Formula; System; Method; Height of H above the clean surface's top atoms [Å]; Distance from H to the nearest Rh [Å]; Distance from H to the nearest other H of the layer [Å]; Bader charge of H [e]
subsurface H interstitial in Rh(100); the most weakly bound atom of an adsorbed layer of 10.4 H atoms/nm² (6 per cell), with the others left on the surface, most stable site 2.15 to 4.3 Å deep; rev-vdW-DF2; -3.71; 1.94; 5.11; -0.06